At the GGA-PBEsol level, BeCdHgSe3 (Cm, monoclinic) shows a shear sound speed (polycrystalline) of 1.844 km/s and a Debye temperature ΘD from the average sound velocity of 213.4 K. According to PET-MAD-S 1.6 (machine-learned potential), Ca2AlGaN2 (Ima2, orthorhombic) has a shear sound speed (polycrystalline) of 3.816 km/s and a Debye temperature ΘD from the average sound velocity of 500.4 K. According to SOGGA11, InAl3PSb3 (Pmm2, orthorhombic) has a shear sound speed (polycrystalline) of 2.029 km/s and a Debye temperature ΘD from the average sound velocity of 223.2 K. According to PET-OMAD-S (machine-learned potential), ordered Hf0.75Ti0.25P (P-6m2, hexagonal) (P-6m2 atomic arrangement with 50% mixed pairs) has a shear sound speed (polycrystalline) of 3.050 km/s and a Debye temperature ΘD from the average sound velocity of 393.5 K. According to GGA-PBEsol, MnFe3Ga4 (P4/mmm) has a shear sound speed (polycrystalline) of 3.124 km/s and a Debye temperature ΘD from the average sound velocity of 455.9 K. According to GGA-PBEsol, FeCo2Ga3 (P4/mmm, tetragonal) has a shear sound speed (polycrystalline) of 3.248 km/s and a Debye temperature ΘD from the average sound velocity of 478.3 K. At the GGA-PBEsol level, RbInAs (C2/m, monoclinic) shows a shear sound speed (polycrystalline) of 1.391 km/s and a Debye temperature ΘD from the average sound velocity of 145.7 K. According to HISS, Ca3Ag2Sn (P4/mmm, tetragonal) (remark: doubtful) has a shear sound speed (polycrystalline) of 2.077 km/s and a Debye temperature ΘD from the average sound velocity of 229.1 K.